Simulation summary

Compound & Symmetry & Functional & Crystallographic density D_x [g/cm^3] & ⟨d_NN⟩ [Å] & Unit-cell edge length a [Å] & Unit-cell parameter b [Å] & Unit cell dimension c [Å] & Mean bond length at the Si site for 4-fold coordination [Å] \\
\hline
Pb3Si5 & Pmm2 & r2SCAN & 5.913 & 2.487 & 4.006 & 8.548 & 6.249 & 2.500 \\